| compound | space group | method | V/N [Å3/atom] |
|---|---|---|---|
| Sn₂GeSi | P4̄m2, no. 115 | revTPSS | 28.1 |
| Cd₂Zn₃O₅ | Imm2, no. 44 | SOGGA | 13.4 |